First-principles data

Formula & System & Theory & Remark & Log10 of the rate constant of the reaction from the adsorbed state in s⁻¹ (250 °C) \\
\hline
a-Si$_3$N$_4$ surface bearing 4.3 NH$_2$ groups and 4.3 NH groups per nm² & reaction NH2* + benzaldehyde → N=C7H6* + H2O, 1.16 nm² cell, gas at 10 Pa & transition-state theory on rev-vdW-DF2//r²SCAN+rVV10 & this method missed its lab check on sticking probabilities; its edge-sharing tetrahedra may be unusually reactive; one patch of a glass that a learned potential made; the saddle may be that of another motion; the slab has a lower form; with estimated vibrations & -4.4 \\
a-SiO$_2$ with an OH site density of 4.1 sites/nm² & reaction O-H* + AlMe2(OiPr) → O-AlMe(OiPr)* + CH4 (AlMe2(OiPr) = isopropoxodimethylaluminium), 1.45 nm² cell, gas at 10 Pa & transition-state theory on optB88-vdW//r²SCAN+rVV10 & r2SCAN+rVV10 missed its lab check on sticking probabilities; one patch of a glass that a learned potential made; the adsorbed and transition states count from slightly different forms of the surface; the slab has a lower form; with estimated vibrations & 5.1 \\
a-Al$_2$O$_3$ with an OH site density of 7.2 sites/nm² & reaction Mo(CO)6 → Mo(CO)5* + CO at a full inhibitor layer of acetic acid (bound by AcOH + OH* → C2H3O2* + H2O; 5.4 per nm²), 1.11 nm² cell, gas at 10 Pa & transition-state theory on ωB97M-V//r²SCAN+rVV10 & not checked against measurements; a surface atom is drawn up, over an unknown barrier; an unconfirmed saddle; one patch of a glass that a learned potential made; the reference layer relaxed to a lower form; the slab has a lower form; with estimated vibrations & -11.9 \\
a-HfO$_2$ with an OH site density of 6.7 sites/nm² & reaction [C6H6N]* + HfCp(NMe2)3 → NMe2* + [C6H6N]Hf(C5H5)(NMe2)2 (HfCp(NMe2)3 = (cyclopentadienyl)tris(dimethylamido)hafnium) at a full inhibitor layer of aniline (bound by aniline + OH* → C6H6N* + H2O; 4.2 per nm²), 1.19 nm² cell, gas at 10 Pa & transition-state theory on HSE06-D3(BJ)//r²SCAN+rVV10 & not checked against measurements; from a constrained structure, not a true saddle; one patch of a glass that a learned potential made; with estimated vibrations & -27.3 \\
hydroxylated ZrO$_2$($\bar{1}$11) in the monoclinic phase, with 4.5 bridging OH/nm² & reaction Si(nPr)(OMe)3 → Si(nPr)(OMe)2* + OMe* (Si(nPr)(OMe)3 = trimethoxy(propyl)silane), 1.33 nm² cell, gas at 10 Pa & transition-state theory on HSE06-D3(BJ)//r²SCAN+rVV10 & r2SCAN+rVV10 missed its lab check on sticking probabilities; includes a rearrangement of the surface; with estimated vibrations & 5.1 \\
wurtzite-type CoO(0001) surface with a bridging OH coverage of 5.7 nm⁻² (model of the native oxide of Co) & reaction O-H* + Ru(EtCp)2 → O-Ru(EtCp)* + EtCpH (Ru(EtCp)2 = bis(ethylcyclopentadienyl)ruthenium) at a full inhibitor layer of acetic acid (bound by AcOH + OH* → C2H3O2* + H2O; 5.7 per nm²), less one molecule per cell,, 1.40 nm² cell, gas at 10 Pa & transition-state theory on HSE06-D3(BJ)//r²SCAN+rVV10 & not checked against measurements; from a constrained structure, not a true saddle; with estimated vibrations & -25.2 \\
bare Mo(110) slab & reaction [C4H9S]* + Mo(PhEt)2 → [C4H9S]Mo(PhEt)* + PhEt (Mo(PhEt)2 = bis(ethylbenzene)molybdenum) at a full inhibitor layer of butanethiol (bound by BuSH → C4H9S* + ½ H2; 5.9 per nm²), less one molecule per cell,, 1.54 nm² cell, gas at 10 Pa & transition-state theory on rev-vdW-DF2//r²SCAN+rVV10 & not checked against measurements; from a constrained structure, not a true saddle; its electronic state is in doubt; with estimated vibrations & -39.6 \\
bare Cu(111) slab & reaction CF3C2H4SH → C3H4F3S* + H* (by C-H scission), 0.88 nm² cell, gas at 10 Pa & transition-state theory on optB88-vdW//r²SCAN+rVV10 & r2SCAN+rVV10 missed its lab check on sticking probabilities; with estimated vibrations & -1.2 \\